When Nb2WSi2 [P4/mbm] is calculated with HSE12s, the density of states within about 0.2 eV of the Fermi level is 0.434 states/eV per atom.
We ran WC on AlCuPd₂ [I4/mmm] and found that its density of states within about 0.2 eV of the Fermi level is 0.243 states/eV per atom and its mean Fermi velocity is 9.803 10⁵ m/s.
We ran DFT-HSE06 on the (110) surface of CaY2Pd [P4/mmm] (10.0 Å film) (remark: doubtful) and found that its density of states within about 0.2 eV of the Fermi level is 0.730 states/eV per atom.
We ran DFT-r2SCAN on the (10-11) surface of PdCu2Sn4 [R-3m] (3.7 Å film) and found that its density of states within about 0.2 eV of the Fermi level is 0.371 states/eV per atom.
We ran SCAN+rVV10 on the GaZn₃Ca (100) surface [I4mm] (8.3 Å slab) and found that its density of states within about 0.2 eV of the Fermi level is 0.380 states/eV per atom.
We ran DFT-HSE06 on the (010) surface of TaNb2 [Cmmm] (13.9 Å film) and found that its density of states within about 0.2 eV of the Fermi level is 1.065 states/eV per atom.
When the Al₃Zn (110) surface [P4/mmm] (4.0 Å slab) is calculated with DFT-HSE06 (remark: doubtful), the density of states within about 0.2 eV of the Fermi level is 0.333 states/eV per atom.
We ran r²SCAN+SOC on the Rh₄LaGe₂ (001) surface [P4₂/mnm] (9.7 Å slab) and found that its density of states within about 0.2 eV of the Fermi level is 0.902 states/eV per atom.
When the AgPt₂Sc₄ (101̄1) surface [R3̄m] (3.9 Å slab) is calculated with BEEF-vdW, the density of states within about 0.2 eV of the Fermi level is 1.033 states/eV per atom.
We ran vdW-DF2 on a (110)-oriented film of ZnAg₂La₃ (slab thickness ca. 11 Å, Miller indices {110} in the underlying cubic lattice, Y substitution at the outermost La positions) and found that its density of states within about 0.2 eV of the Fermi level is 1.140 states/eV per atom.
When the Rh₂Cr (001) surface [I4₁/amd] (16.9 Å slab) is calculated with DFT-PBEsol, the density of states within about 0.2 eV of the Fermi level is 1.086 states/eV per atom, the spin polarisation near the Fermi level is 40.23 % and the largest spin moment on one atom is 2.689 μB.
We ran DFT (LDA) on NpRh2Ge2 [I4/mmm] and found that its density of states within about 0.2 eV of the Fermi level is 2.181 states/eV per atom, its spin polarisation near the Fermi level is 78.28 % and its largest spin moment on one atom is 3.599 μB.
When TiGe [Cmcm] is calculated with DFT-r2SCAN, the density of states within about 0.2 eV of the Fermi level is 0.478 states/eV per atom and the mean Fermi velocity is 2.857 10⁵ m/s.
We ran DFT-r2SCAN on the Ta₅Ti (100) surface [P2₁/m] (10.7 Å slab) and found that its density of states within about 0.2 eV of the Fermi level is 1.426 states/eV per atom.
We ran DFT-PBEsol on AuSn [Pnma] and found that its density of states within about 0.2 eV of the Fermi level is 0.443 states/eV per atom.
We ran DFT-r2SCAN on the PtRh₂ (100) surface [I4/mmm] (6.8 Å slab) and found that its density of states within about 0.2 eV of the Fermi level is 1.725 states/eV per atom.